Relaxed structures from a DFT study of K on Zr's site in HfZrO4 (P21)

They can include metastable forms and reference structures, such as a clean host or a free molecule. Learned potentials proposed many of the starting structures, and made any amorphous part.

A periodic cell (Hf32KO128Zr31, charge +3), relaxed in r2SCAN:
192
Lattice="10.1016 -10.1551 -0.0009 -10.1016 -10.1551 0.0009 -10.097 0 -10.5312" pbc="T T T"
Hf -9.035 -15.091 -10.473
Hf -13.95 -15.269 -10.376
Hf -3.899 -10.128 -10.373
Hf -13.976 -5.051 -10.354
Hf -8.94 -5.049 -10.353
Hf -13.914 -10.217 -10.312
Hf -8.927 -10.147 -10.316
O -12.922 -11.956 -9.809
O -7.902 -11.948 -9.788
O -2.865 -11.948 -9.838
O -13.06 -6.92 -9.842
O -2.851 -6.883 -9.801
O -7.9 -6.788 -9.777
O -7.819 -1.549 -9.763
O -10.284 -16.432 -9.356
O -0.215 -8.945 -9.403
O -5.197 -3.849 -9.358
O -10.298 -13.892 -9.347
O -5.222 -13.939 -9.344
O -10.322 -8.865 -9.319
O -5.26 -8.858 -9.318
O -10.285 -3.774 -9.308
O -0.214 -11.436 -9.214
O -15.389 -8.978 -9.237
O -5.393 -16.576 -9.08
O -15.29 -11.514 -9.105
O -10.243 -11.412 -9.081
O -5.234 -11.394 -9.116
O -10.331 -6.314 -9.137
O -5.251 -6.339 -9.111
O -18 -10.532 -8.847
O -7.917 -14.59 -8.729
O -12.958 -14.566 -8.628
O -2.902 -14.541 -8.605
O -13 -9.461 -8.573
O -7.937 -9.371 -8.615
O -2.944 -9.448 -8.598
O -7.926 -4.224 -8.637
K -8.346 -17.871 -8.392
Zr -3.857 -12.646 -8.075
Zr -8.954 -7.587 -8.061
Zr -13.9 -12.786 -8.037
Zr -8.877 -12.78 -8.008
Zr -13.952 -7.597 -8.021
Zr -3.924 -7.587 -8.039
Zr -8.95 -2.436 -8.014
Zr -1.223 -10.091 -7.858
Zr -11.288 -15.413 -7.845
Zr -6.23 -15.131 -7.669
Zr -11.272 -10.181 -7.718
Zr -6.243 -10.096 -7.733
Zr -6.288 -5.062 -7.733
Zr -11.273 -5 -7.722
Zr -16.164 -10.308 -7.612
O -12.246 -12.002 -7.182
O -2.094 -11.969 -7.241
O -7.211 -11.866 -7.194
O -12.248 -6.87 -7.21
O -7.261 -6.875 -7.139
O -2.222 -6.935 -7.128
O -7.142 -1.949 -7.131
O -7.31 -16.537 -6.688
O -9.939 -14.268 -6.736
O -9.925 -8.906 -6.663
O -4.904 -3.811 -6.667
O -4.861 -13.909 -6.648
O -14.961 -8.873 -6.604
O -4.869 -8.847 -6.623
O 0.199 -8.232 -6.594
O -9.897 -3.666 -6.642
O -4.796 -16.481 -6.502
O -4.815 -11.371 -6.474
O 0.224 -11.127 -6.522
O 0.157 -6.729 -6.464
O -9.908 -6.287 -6.483
O -9.876 -11.548 -6.426
O -14.917 -11.44 -6.429
O -4.907 -6.325 -6.438
O 2.768 -9.338 -6.201
O -7.378 -14.141 -6.06
O -2.185 -14.425 -5.963
O -2.137 -9.463 -5.987
O -12.315 -9.393 -5.965
O -2.265 -4.34 -6.003
O -7.27 -9.371 -5.939
O -7.261 -4.362 -5.931
Hf -11.318 -7.59 -5.476
Hf -6.194 -17.726 -5.435
Hf -11.29 -12.799 -5.435
Hf -6.2 -12.584 -5.433
Hf -1.163 -12.584 -5.441
Hf -6.26 -7.588 -5.4
Hf -6.235 -2.579 -5.394
Hf -1.337 -7.685 -5.259
Hf -8.717 -15.413 -5.218
Hf -3.869 -15.183 -5.112
Hf -8.938 -10.169 -5.095
Hf -13.957 -10.132 -5.051
Hf -3.886 -10.109 -5.088
Hf -3.905 -5.051 -5.109
Hf -8.958 -5.03 -5.08
Hf 1.261 -10.103 -5.007
O -2.884 -17.022 -4.579
O -2.841 -11.912 -4.569
O 2.215 -11.882 -4.565
O -7.821 -11.837 -4.469
O -2.985 -6.832 -4.54
O -2.803 -1.77 -4.546
O 2.212 -6.993 -4.43
O -7.917 -6.819 -4.435
O -5.262 -13.911 -4.088
O -0.216 -13.913 -4.069
O -10.337 -8.868 -4.086
O -0.138 -3.837 -4.11
O -5.262 -8.858 -4.035
O -0.18 -8.904 -4.03
O 4.825 -8.876 -4.043
O -5.247 -3.801 -4.033
O -5.263 -16.464 -3.892
O -0.277 -16.465 -3.944
O -10.264 -11.432 -3.855
O -0.159 -11.396 -3.876
O 4.884 -11.417 -3.858
O -0.206 -6.365 -3.87
O -5.196 -11.362 -3.837
O -5.345 -6.335 -3.79
O -7.911 -14.576 -3.451
O -2.94 -14.507 -3.357
O 2.154 -14.455 -3.36
O -2.831 -9.333 -3.405
O -2.879 -4.345 -3.359
O -2.927 -19.573 -3.332
O -7.973 -9.369 -3.317
O 2.186 -9.438 -3.316
Zr -8.924 -12.738 -2.863
Zr -9.096 -7.59 -2.895
Zr -3.901 -17.725 -2.798
Zr -3.858 -12.661 -2.817
Zr 1.192 -12.64 -2.783
Zr -3.904 -7.571 -2.79
Zr -3.862 -2.516 -2.801
Zr 1.159 -7.592 -2.732
Zr -6.248 -15.217 -2.463
Zr -1.232 -15.181 -2.496
Zr -11.355 -10.183 -2.51
Zr -6.315 -10.168 -2.464
Zr -1.182 -10.129 -2.453
Zr -1.169 -5.068 -2.502
Zr -6.228 -4.948 -2.451
Zr 3.894 -10.126 -2.437
O -2.217 -17.017 -1.91
O -2.161 -11.954 -1.931
O 2.892 -11.929 -1.917
O -2.176 -6.901 -1.922
O 2.858 -6.843 -1.856
O -2.174 -1.838 -1.917
O -7.252 -11.957 -1.833
O -7.407 -6.808 -1.644
O -10.001 -8.859 -1.466
O -4.875 -13.941 -1.415
O 0.139 -13.909 -1.428
O -4.865 -8.911 -1.394
O 0.15 -8.872 -1.368
O 5.227 -8.847 -1.38
O -4.861 -3.781 -1.395
O 0.166 -3.807 -1.417
O 0.143 -16.445 -1.344
O -9.939 -11.448 -1.255
O -4.883 -16.479 -1.201
O -4.835 -11.422 -1.191
O 0.2 -11.395 -1.188
O 5.245 -11.4 -1.197
O -4.886 -6.324 -1.207
O 0.174 -6.331 -1.182
O 2.799 -14.354 -0.782
O -2.214 -14.455 -0.716
O -2.221 -9.419 -0.693
O 2.83 -9.375 -0.687
O 7.882 -9.434 -0.711
O -2.218 -4.35 -0.688
O 2.809 -4.243 -0.722
O -7.303 -9.339 -0.641
Hf -1.177 -17.726 -0.182
O 2.34 -16.865 -0.201
Hf -6.092 -12.734 -0.203
Hf -1.16 -12.652 -0.164
Hf 3.862 -12.655 -0.151
Hf -1.202 -7.596 -0.158
Hf -1.21 -2.553 -0.172
Hf -5.978 -7.735 -0.148
Hf 3.848 -7.593 -0.142
Hf -9.114 -10.106 -0.037

A periodic cell (Hf32KO128Zr31, charge +3), relaxed in r2SCAN:
192
Lattice="10.1016 -10.1551 -0.0009 -10.1016 -10.1551 0.0009 -10.097 0 -10.5312" pbc="T T T"
Hf -13.975 -15.226 -10.358
Hf -8.806 -15.148 -10.389
Hf -13.985 -10.137 -10.36
Hf -8.939 -10.133 -10.368
Hf -13.97 -5.057 -10.37
Hf -8.933 -5.035 -10.36
Hf -3.917 -10.137 -10.338
O -7.742 -16.739 -9.848
O -12.942 -11.925 -9.843
O -7.886 -11.865 -9.824
O -2.874 -11.928 -9.836
O -12.962 -6.893 -9.831
O -7.894 -6.81 -9.834
O -2.726 -6.76 -9.753
O -7.843 -1.54 -9.751
O -10.274 -18.974 -9.405
O -5.215 -13.896 -9.366
O -5.248 -3.81 -9.351
O -10.324 -14.083 -9.33
O -10.336 -8.882 -9.341
O -5.267 -8.852 -9.325
O -10.284 -3.764 -9.317
O -15.312 -11.451 -9.155
O -0.219 -11.395 -9.185
O -15.48 -8.878 -9.247
O -5.196 -16.444 -9.128
O -10.291 -11.448 -9.132
O -5.229 -11.384 -9.109
O -10.295 -6.32 -9.129
O -5.2 -6.334 -9.121
O -17.99 -10.518 -8.848
O -7.855 -14.309 -8.689
O -2.863 -9.367 -8.659
O -13.024 -14.47 -8.637
O -2.888 -14.485 -8.618
O -13.067 -9.479 -8.593
O -7.953 -9.386 -8.636
O -7.936 -4.281 -8.641
Zr -13.941 -12.706 -8.065
Zr -3.832 -12.634 -8.056
Zr -13.979 -7.641 -8.104
Zr -8.93 -7.584 -8.064
K -8.275 -18.144 -7.965
Zr -8.925 -12.64 -8.048
Zr -3.879 -7.587 -8.027
Zr -8.961 -2.5 -8.002
O -9.776 -16.342 -7.843
Zr -6.204 -15.021 -7.846
Zr -11.282 -10.134 -7.751
Zr -1.158 -10.083 -7.755
Zr -6.258 -10.108 -7.737
Zr -11.31 -5.06 -7.732
Zr -6.258 -5.042 -7.736
Zr -11.398 -15.117 -7.637
Zr -16.141 -10.292 -7.627
O -12.247 -11.985 -7.192
O -7.238 -11.914 -7.171
O -2.146 -11.93 -7.192
O -12.336 -6.87 -7.173
O -7.24 -6.869 -7.191
O -7.115 -1.993 -7.176
O -2.201 -6.829 -7.129
O -6.267 -16.847 -6.709
O -4.876 -13.927 -6.681
O -4.901 -8.859 -6.669
O -9.939 -8.849 -6.705
O -9.937 -3.797 -6.667
O -4.875 -3.82 -6.671
O -4.828 -16.519 -6.591
O -9.933 -13.892 -6.635
O -14.905 -11.454 -6.456
O -9.917 -11.361 -6.472
O -4.875 -11.395 -6.455
O 0.208 -11.444 -6.487
O 0.071 -8.953 -6.539
O -14.973 -8.904 -6.519
O -4.88 -6.338 -6.464
O -9.963 -16.445 -6.389
O -9.966 -6.325 -6.432
O 2.749 -9.486 -6.165
O -7.296 -14.403 -6.054
O -2.242 -14.453 -5.974
O -12.29 -9.406 -5.995
O -7.271 -9.368 -5.978
O -2.306 -9.374 -5.993
O -7.265 -4.38 -5.94
O -2.239 -4.25 -5.926
Hf -6.236 -12.656 -5.436
Hf -1.202 -12.689 -5.437
Hf -11.253 -12.633 -5.422
Hf -1.241 -7.671 -5.432
Hf -11.299 -7.612 -5.43
Hf -6.246 -7.586 -5.436
Hf -6.265 -2.585 -5.398
Hf -6.459 -18.132 -5.057
Hf -8.911 -15.099 -5.075
Hf -13.924 -10.149 -5.076
Hf -8.923 -10.118 -5.117
Hf -3.93 -10.13 -5.084
Hf 1.058 -10.146 -5.103
Hf -8.953 -5.081 -5.073
Hf -3.898 -5.092 -5.094
Hf -3.87 -15.203 -5.04
O -2.872 -16.984 -4.568
O -2.876 -11.946 -4.571
O 2.188 -11.895 -4.559
O -7.933 -6.876 -4.561
O 2.112 -6.78 -4.63
O -7.896 -11.928 -4.539
O -2.895 -6.888 -4.544
O -2.801 -1.728 -4.525
O -5.261 -13.956 -4.073
O -0.224 -13.947 -4.064
O -10.286 -8.869 -4.123
O -5.236 -3.819 -4.066
O -5.284 -8.865 -4.048
O -0.207 -8.859 -3.983
O -0.203 -3.749 -4.037
O -5.281 -16.535 -3.883
O -10.257 -11.402 -3.878
O -0.203 -11.387 -3.877
O 4.868 -11.439 -3.868
O 4.939 -8.959 -3.932
O -5.26 -6.338 -3.865
O -0.221 -6.29 -3.914
O -0.168 -16.492 -3.765
O -5.268 -11.407 -3.834
O 2.371 -9.174 -3.614
O -2.847 -19.503 -3.393
O -7.928 -14.469 -3.36
O 2.169 -14.465 -3.371
O -2.911 -14.521 -3.345
O -7.949 -9.426 -3.338
O -2.921 -9.447 -3.332
O -2.911 -4.369 -3.341
Zr -3.886 -17.725 -2.787
Zr -8.916 -12.653 -2.783
Zr -3.851 -12.652 -2.815
Zr 1.163 -12.675 -2.809
Zr -8.892 -7.615 -2.793
Zr -3.879 -7.596 -2.791
Zr 1.109 -7.523 -2.807
Zr -3.877 -2.54 -2.803
Zr -11.339 -10.185 -2.567
Zr -6.245 -15.218 -2.477
Zr -6.222 -5.03 -2.495
Zr -1.201 -5.035 -2.472
Zr -1.194 -15.218 -2.411
Zr -6.253 -10.112 -2.444
Zr -1.212 -10.127 -2.433
Zr 3.885 -10.149 -2.425
O -2.21 -17.031 -1.915
O -2.156 -11.978 -1.924
O 2.849 -11.895 -1.927
O -2.157 -6.9 -1.926
O 2.867 -6.858 -1.947
O -7.25 -6.805 -1.923
O -2.173 -1.848 -1.932
O -7.259 -11.897 -1.812
O -10.034 -8.874 -1.519
O 0.18 -13.954 -1.418
O -4.888 -13.928 -1.415
O -4.912 -8.871 -1.361
O 0.193 -8.857 -1.41
O 5.23 -8.856 -1.371
O -4.87 -3.775 -1.403
O 0.178 -3.779 -1.398
O -4.878 -16.472 -1.192
O -9.946 -11.419 -1.236
O -4.837 -11.404 -1.213
O 0.176 -11.409 -1.197
O 5.226 -11.388 -1.203
O -4.857 -6.308 -1.219
O 0.19 -6.309 -1.218
O 0.08 -16.487 -0.926
O 2.835 -14.342 -0.785
O 7.838 -9.457 -0.769
O 2.813 -9.364 -0.761
O -2.25 -14.435 -0.722
O -2.223 -9.389 -0.689
O -7.393 -9.241 -0.679
O -2.193 -4.339 -0.69
O 2.817 -4.236 -0.719
Hf -1.304 -17.89 -0.225
Hf -6.111 -12.709 -0.217
Hf -1.178 -12.707 -0.162
Hf 3.862 -12.628 -0.175
Hf -1.175 -7.586 -0.179
Hf 3.852 -7.591 -0.168
Hf -6.236 -7.528 -0.173
Hf -1.208 -2.53 -0.158
Hf -9.121 -10.055 -0.011

A periodic cell (Hf16KO64Zr15, charge +1), relaxed in r2SCAN with forces of up to 0.51 eV/Å left:
96
Lattice="-0.0046 0 10.5321 10.0993 0 5.2652 -0.0023 10.1551 5.266" pbc="T T T"
K 1.818 2.308 2.693
O 0.2 3.94 2.677
O 0.151 6.406 3.877
O 0.047 1.237 4.033
O 5.231 1.22 3.984
O 0.083 3.869 4.156
O 2.781 0.708 4.521
O 7.851 0.733 4.502
Hf 3.761 2.36 5.284
Hf 1.07 0.025 5.423
Hf 1.187 5.198 5.46
O 2.098 3.304 5.848
O 2.043 8.086 5.763
O 7.563 3.503 6.153
O 9.947 1.304 6.443
O 4.814 6.337 6.439
O 4.973 3.772 6.514
O 4.87 1.22 6.564
O 2.172 0.815 7.098
O 7.296 0.842 7.092
O 7.17 5.935 7.135
O 2.146 5.774 7.171
O 2.041 10.099 7.227
Zr 1.107 2.556 7.726
Zr 6.171 7.681 7.72
Zr 1.211 7.753 7.672
Zr 6.263 2.546 7.761
Zr 3.89 5.113 8.001
Zr 8.986 0.089 8.064
Zr 8.76 5.213 8.147
Zr 3.82 10.021 8.096
O 2.86 3.265 8.465
O 2.991 8.131 8.589
O 7.901 8.318 8.595
O 7.823 3.374 8.752
O 0.102 1.293 9.069
O 5.173 1.268 9.139
O 5.257 6.335 9.098
O 0.245 6.398 9.096
O 5.198 3.814 9.24
O 0.2 8.896 9.286
O 5.223 8.869 9.336
O 0.001 3.831 9.463
O 2.757 0.762 9.803
O 7.746 0.797 9.775
O 2.911 5.79 9.782
O 7.863 5.888 9.873
Hf 3.768 2.596 10.27
Hf 8.815 2.486 10.386
Hf 3.864 7.593 10.384
Hf 8.914 7.671 10.37
Hf 1.257 5.128 10.62
Hf 6.207 5.042 10.681
Hf 6.188 10.134 10.728
O 2.144 3.398 11.052
O 2.172 8.383 11.189
O 7.218 8.38 11.236
O 7.142 3.232 11.306
O 4.907 6.357 11.707
O 4.61 1.264 11.764
O 9.794 1.261 11.801
O 4.757 3.849 11.781
O 9.88 6.4 11.756
O 4.855 8.878 11.941
O 9.812 8.915 11.868
O 9.851 3.828 11.952
O 2.201 5.894 12.345
O 7.053 0.686 12.435
O 7.23 5.81 12.428
Zr 5.933 2.446 12.91
Zr 1.14 7.617 12.967
Zr 6.279 7.62 12.997
Zr 3.86 5.191 13.218
Zr 8.951 5.202 13.323
Zr 3.823 10.146 13.338
O 2.856 8.325 13.817
O 7.939 8.399 13.866
O 7.758 3.348 13.954
O 3.988 3.401 14.147
O 6.4 3.829 14.342
O 5.219 6.269 14.389
O 0.135 8.938 14.537
O 5.198 8.855 14.571
O 2.8 5.79 14.976
O 7.899 5.94 15.039
Hf 3.826 7.563 15.571
Hf 8.919 7.641 15.601
Hf 8.885 2.353 15.68
Hf 6.128 10.142 15.93
Hf 6.312 5.153 16.014
Hf 1.118 10.12 15.953
O 7.226 8.407 16.473
O 9.86 6.236 16.972
O 4.787 8.863 17.146
O 9.88 8.863 17.16
Zr 8.829 10.142 18.548

A periodic cell (Hf16KO64Zr15, charge +2, atomic moments summing to 0.9 μB), relaxed in r2SCAN with forces of up to 0.35 eV/Å left:
96
Lattice="-0.0046 0 10.5321 10.0993 0 5.2652 -0.0023 10.1551 5.266" pbc="T T T"
K 1.855 2.286 2.66
O 0.285 3.982 2.684
O 3.884 3.536 3.92
O 0.156 6.414 3.885
O 0.075 1.221 3.982
O 5.191 1.258 4.011
O 0.119 3.874 4.155
O 2.752 0.68 4.419
O 7.864 0.661 4.474
Hf 3.653 2.174 5.497
Hf 1.186 5.209 5.47
O 2.101 3.366 5.886
O 2.126 8.323 5.854
O 7.416 3.405 6.054
O 9.926 1.339 6.381
O 4.831 6.312 6.409
O 4.937 1.179 6.629
O 4.915 3.736 6.636
O 2.342 0.976 6.942
O 7.299 0.803 7.101
O 7.149 5.836 7.143
O 2.177 5.86 7.144
O 2.063 10.044 7.148
Zr 1.107 2.597 7.725
Zr 6.215 7.624 7.703
Zr 1.175 7.721 7.725
Zr 6.272 2.542 7.789
Zr 8.98 0.09 8.025
Zr 3.883 5.106 8.007
Zr 3.959 10.04 8.106
Zr 8.789 5.21 8.152
O 2.838 3.306 8.515
O 2.985 8.185 8.589
O 7.942 8.254 8.56
O 7.896 3.341 8.68
O 0.115 1.267 9.012
O 5.251 6.334 9.094
O 0.19 6.353 9.089
O 5.187 1.273 9.169
O 5.204 3.815 9.307
O 0.2 8.868 9.282
O 5.268 8.873 9.306
O 0.056 3.807 9.481
O 2.736 0.816 9.772
O 7.78 0.79 9.772
O 2.882 5.841 9.768
O 7.866 5.861 9.882
Hf 3.808 2.595 10.315
Hf 8.865 2.478 10.353
Hf 3.86 7.615 10.36
Hf 8.92 7.655 10.372
Hf 1.041 0.042 10.599
Hf 1.266 5.12 10.62
Hf 6.166 0.003 10.67
Hf 6.204 5.051 10.685
Hf 6.22 10.128 10.726
Hf 1.063 10.151 10.657
O 2.221 3.447 11.109
O 7.171 3.224 11.236
O 2.196 8.428 11.216
O 7.22 8.359 11.213
O 4.893 6.362 11.687
O 9.856 1.24 11.768
O 4.679 1.256 11.78
O 9.888 6.4 11.753
O 4.796 3.821 11.923
O 9.864 3.829 11.931
O 4.855 8.874 11.93
O 9.833 8.922 11.853
O 2.23 5.94 12.333
O 7.095 0.655 12.434
O 7.189 5.777 12.45
Zr 6.164 2.485 12.936
Zr 1.157 7.611 12.972
Zr 6.292 7.637 12.978
Zr 3.883 5.273 13.205
Zr 8.879 5.088 13.343
Zr 3.853 10.148 13.375
O 7.814 3.249 13.875
O 2.836 8.387 13.864
O 7.952 8.373 13.852
O 5.346 3.799 14.45
O 5.201 6.377 14.364
O 0.144 8.924 14.528
O 5.22 8.893 14.565
O 2.765 5.924 14.974
O 7.836 5.87 15.055
Hf 8.809 2.386 15.546
Hf 3.9 7.601 15.578
Hf 8.903 7.59 15.585
Hf 6.248 5.07 16.002
O 7.24 8.38 16.462
O 9.863 6.214 16.973
O 4.829 8.843 17.142
O 9.896 8.836 17.141
Zr 8.851 10.104 18.512

A periodic cell (Hf16KO64Zr15, charge +3), relaxed in HSE06 with forces of up to 0.11 eV/Å left:
96
Lattice="-0.0046 0 10.5321 10.0993 0 5.2652 -0.0023 10.1551 5.266" pbc="T T T"
K 1.815 2.173 2.571
O 0.311 3.963 2.731
O 3.841 3.496 3.85
O 0.053 1.179 3.947
O 0.166 6.41 3.884
O 5.219 1.255 4.021
O 0.117 3.865 4.145
O 2.748 0.691 4.361
O 7.88 0.629 4.467
Hf 3.653 2.175 5.493
Hf 1.191 5.206 5.468
O 2.107 3.382 5.913
O 7.37 3.373 6.065
O 2.253 8.641 6.058
O 9.921 1.339 6.354
O 4.865 6.3 6.412
O 4.937 1.178 6.638
O 4.895 3.728 6.649
O 2.358 0.999 6.923
O 2.239 9.824 6.879
O 7.309 0.813 7.112
O 7.184 5.829 7.135
O 2.237 5.969 7.087
Zr 1.121 2.593 7.712
Zr 6.235 7.589 7.711
Zr 6.259 2.536 7.799
Zr 1.132 7.666 7.79
Zr 8.954 0.049 8.026
Zr 3.883 5.111 8.004
Zr 8.812 5.192 8.159
Zr 4.039 10.023 8.162
O 2.792 3.379 8.529
O 2.936 8.252 8.639
O 7.925 8.263 8.567
O 7.883 3.346 8.671
O 0.068 1.274 8.961
O 0.17 6.325 9.077
O 5.236 6.327 9.082
O 5.167 1.262 9.168
O 5.196 3.814 9.285
O 0.195 8.838 9.297
O 5.277 8.858 9.324
O 0.033 3.795 9.492
O 2.689 0.886 9.714
O 2.855 5.866 9.733
O 7.769 0.781 9.76
O 7.879 5.863 9.865
Hf 8.854 2.456 10.341
Hf 3.808 2.605 10.304
Hf 3.842 7.608 10.377
Hf 8.921 7.647 10.379
Hf 0.968 0.109 10.488
Hf 1.267 5.106 10.622
Hf 6.162 0.005 10.685
Hf 6.212 5.043 10.676
Hf 1.072 10.141 10.66
Hf 6.236 10.127 10.751
O 2.243 3.468 11.142
O 7.17 3.218 11.246
O 7.236 8.362 11.246
O 2.212 8.456 11.276
O 9.865 1.232 11.748
O 4.907 6.356 11.695
O 4.666 1.257 11.809
O 9.914 6.403 11.763
O 4.812 3.833 11.913
O 9.896 8.92 11.874
O 9.878 3.826 11.962
O 4.863 8.865 11.965
O 2.264 5.982 12.321
O 7.097 0.689 12.438
O 7.211 5.792 12.44
Zr 6.142 2.501 12.928
Zr 1.167 7.612 12.979
Zr 6.296 7.625 12.979
Zr 3.886 5.27 13.194
Zr 8.859 5.062 13.345
Zr 3.846 10.141 13.376
O 7.766 3.275 13.887
O 7.94 8.373 13.864
O 2.782 8.439 13.957
O 5.239 3.801 14.437
O 5.195 6.384 14.352
O 0.12 8.917 14.517
O 5.208 8.891 14.572
O 7.834 5.856 15.049
O 2.769 5.96 14.966
Hf 8.768 2.39 15.534
Hf 3.942 7.585 15.579
Hf 8.888 7.57 15.61
Hf 6.253 5.039 16.005
O 7.248 8.391 16.486
O 9.882 6.198 16.989
O 4.863 8.826 17.185
O 9.902 8.822 17.158
Zr 8.819 10.084 18.48

A periodic cell (Hf16KO64Zr15, charge +2, net moment 1 μB), relaxed in HSE06:
96
Lattice="-0.0046 0 10.5321 10.0993 0 5.2652 -0.0023 10.1551 5.266" pbc="T T T"
K 1.546 2.346 2.176
O 2.704 3.607 3.777
O 0.125 6.238 3.839
O 0.06 1.274 3.996
O 5.218 1.283 3.963
O 1.301 3.846 3.983
O 7.869 0.732 4.529
O 2.795 0.838 4.482
Hf 3.876 2.533 5.257
Hf 1.125 0.046 5.426
Hf 6.245 0.008 5.485
Hf 1.272 5.186 5.547
O 2.175 8.355 5.937
O 7.237 3.252 5.982
O 9.83 1.171 6.356
O 2.362 3.459 6.37
O 4.885 6.32 6.468
O 4.88 1.289 6.568
O 4.926 3.806 6.759
O 2.189 0.836 7.142
O 7.235 0.743 7.207
O 7.247 5.786 7.159
O 2.234 5.959 7.208
O 2.051 10.044 7.187
Zr 1.007 2.55 7.647
Zr 6.314 2.545 7.744
Zr 1.185 7.764 7.745
Zr 6.238 7.584 7.758
Zr 8.933 5.084 7.911
Zr 8.992 0.065 8.022
Zr 3.819 0.009 8.09
Zr 3.881 5.157 8.065
Zr 3.926 10.043 8.204
O 8.146 3.269 8.63
O 7.907 8.309 8.606
O 2.942 8.257 8.69
O 2.657 3.305 8.974
O 0.151 1.262 9.091
O 0.136 3.859 9.13
O 5.232 6.338 9.123
O 0.17 6.412 9.106
O 5.255 1.265 9.159
O 5.238 3.803 9.305
O 0.2 8.922 9.296
O 5.245 8.886 9.361
O 7.813 0.68 9.825
O 2.861 5.836 9.797
O 7.858 5.775 9.795
O 2.854 0.747 9.885
Hf 4.111 2.427 10.403
Hf 8.768 2.379 10.404
O 2.266 3.366 10.373
Hf 8.877 7.545 10.36
Hf 3.842 7.59 10.426
Hf 1.067 5.209 10.585
Hf 6.218 5.079 10.698
O 7.038 3.177 11.213
O 7.203 8.325 11.225
O 2.174 8.391 11.265
O 9.848 3.811 11.695
O 9.845 1.271 11.817
O 4.86 6.332 11.765
O 9.924 6.364 11.777
O 4.773 1.19 11.867
O 9.838 8.848 11.884
O 4.675 3.741 12.031
O 4.855 8.901 11.981
O 2.167 5.789 12.37
O 7.196 5.784 12.425
O 7.179 0.729 12.469
Zr 1.165 7.609 12.987
Zr 6.251 7.652 12.994
Zr 6.176 2.534 13.083
Zr 8.887 5.128 13.295
Zr 3.849 5.206 13.364
O 7.862 3.3 13.854
O 2.845 8.398 13.882
O 7.933 8.356 13.854
O 5.254 6.373 14.402
O 5.116 3.811 14.629
O 0.146 8.815 14.553
O 5.237 8.904 14.592
O 7.908 5.831 15.061
O 2.825 6.026 15.062
Hf 8.95 2.558 15.617
Hf 3.94 7.649 15.628
Hf 8.899 7.676 15.593
Hf 1.055 10.111 15.854
Hf 6.237 5.054 15.95
Hf 6.199 10.094 16.025
O 7.221 8.342 16.522
O 9.869 3.929 16.959
O 9.897 6.445 16.989
O 9.902 8.926 17.189
O 4.862 8.831 17.251
Zr 8.848 10.129 18.613

A periodic cell (Hf16KO64Zr15, charge +1), relaxed in HSE06 with forces of up to 0.14 eV/Å left:
96
Lattice="-0.0046 0 10.5321 10.0993 0 5.2652 -0.0023 10.1551 5.266" pbc="T T T"
K 1.458 2.556 2.768
O 0.192 6.408 3.871
O 0.06 1.154 4.021
O 5.276 1.27 3.975
O 0.031 3.954 4.203
O 2.791 0.838 4.324
O 7.924 0.73 4.535
Hf 1.131 0.039 5.432
Hf 3.881 2.395 5.354
Hf 1.154 5.141 5.443
Hf 6.301 0.008 5.483
O 2.166 3.314 5.823
O 7.121 3.162 5.956
O 2.283 8.611 6.086
O 9.897 1.25 6.461
O 4.874 6.275 6.461
O 4.899 1.192 6.568
O 4.884 3.751 6.835
O 2.264 9.798 6.909
O 2.272 0.848 7.044
O 7.253 0.723 7.203
O 7.205 5.74 7.173
O 2.221 5.901 7.171
Zr 1.145 2.584 7.723
Zr 6.28 7.519 7.747
Zr 6.263 2.499 7.831
Zr 1.153 7.653 7.809
Zr 8.959 0.04 8.075
Zr 3.844 5.096 8.115
Zr 8.957 5.064 8.085
Zr 4.047 10.035 8.179
O 2.867 3.27 8.537
O 7.903 3.288 8.617
O 7.921 8.329 8.595
O 2.943 8.243 8.669
O 5.146 1.208 9.135
O 0.124 1.323 9.081
O 5.221 6.319 9.14
O 0.153 6.359 9.133
O 0.207 3.816 9.321
O 0.229 8.847 9.319
O 5.269 8.876 9.356
O 5.204 3.766 9.478
O 2.712 0.759 9.762
O 7.778 0.794 9.792
O 7.884 5.863 9.817
O 2.812 5.801 9.856
Hf 3.818 2.428 10.25
Hf 8.936 2.54 10.365
Hf 3.856 7.575 10.395
Hf 8.9 7.595 10.372
Hf 0.949 0.074 10.566
Hf 6.204 0 10.718
Hf 1.042 5.164 10.707
Hf 6.284 5.032 10.759
O 2.065 3.301 11.091
O 7.247 8.381 11.247
O 7.311 3.252 11.287
O 2.232 8.424 11.292
O 4.787 1.271 11.799
O 9.895 1.306 11.803
O 4.869 6.356 11.762
O 9.951 6.397 11.766
O 3.233 3.519 11.911
O 9.909 8.877 11.91
O 9.946 3.852 12.016
O 4.877 8.861 11.976
O 5.347 4.049 12.359
O 2.128 5.83 12.449
O 7.325 5.932 12.424
O 7.183 0.698 12.452
Zr 1.161 7.64 12.989
Zr 6.291 7.65 12.998
Zr 6.294 2.494 13.095
Zr 8.873 0.009 13.303
Zr 8.903 5.103 13.35
Zr 3.914 5.211 13.26
Zr 3.821 10.085 13.321
O 7.942 8.386 13.892
O 7.851 3.367 13.985
O 2.845 8.337 13.961
O 5.281 6.354 14.399
O 0.142 8.907 14.551
O 5.239 8.87 14.603
O 4.753 3.807 14.745
O 2.826 5.877 15.042
O 7.876 5.83 15.12
Hf 3.995 7.55 15.61
Hf 8.876 7.637 15.634
Hf 8.936 2.594 15.711
Hf 6.203 4.973 15.991
O 7.233 8.367 16.521
O 9.891 6.46 17.04
O 9.711 3.963 17.068
O 4.885 8.806 17.23
O 9.922 8.949 17.183
